First-principles data

Q: What does DFT (r2SCAN) give for trigonal GaAu₂Mg₃ (P3̄m1)?
A: The mass per unit volume is 8.37 g/cm^3, the cohesive energy Ec is 2.92 eV/atom and the electronic DOS g(EF) is 0.295 per eV per atom.

Task: estimate the vdW-DF3-opt2 result for Rb2N2Cl (C2/m).
Answer: mass per unit volume 2.94 g/cm^3, energy above the convex hull of competing phases 26 meV per atom and electronic DOS g(EF) 0.56 per eV per atom

Task: estimate the DFT (r2SCAN) result for tetragonal InTlSe₂.
Answer: mass per unit volume 6.87 g/cm^3, energy above the convex hull of competing phases -41 meV per atom and cohesive energy Ec 3.06 eV/atom
When InTlSe2 (I4/mcm) is measured, the density is 7.18 g/cm³ (tetragonal, single crystal, 293 K).

Q: What does DFT (r2SCAN) give for monoclinic Bi₄O₄Se₃ (Cm)?
A: The mass per unit volume is 8.62 g/cm^3, the energy above the convex hull of competing phases is 49 meV per atom and the cohesive energy Ec is 3.46 eV/atom.